- otherwise clean GaN(10-10) with one In atom in the nearest like top site that isn't bonded to the site, reaction CH3* + H* → CH4(g) (recombinative desorption) at two bonded surface atoms (Ga-CH3 and N-H), A = 1.32 nm² per surface cell: RPBE//r²SCAN+rVV10 (remark: not checked against measurements) net reaction energy to the desorbed, separated products 1.08 eV, reaction energy ΔE before by-product desorption, products adsorbed 1.18 eV, product desorption energy -0.11 eV
- molybdenum in Im-3m, #229, Al-P pair (Al on Mo's site and P on Mo's site), supercell of 108 sites, pair distance 4.47 Å, ideal sites 4.46 Å apart, 2 shared host neighbours: PBEsol on rescaled r²SCAN geometries (remark: the same calculation in r2SCAN missed its lab check on indium's pairs in Cu and Ag; may not be converged with the k-mesh) pair binding energy (positive when binding is favorable) 0.000 eV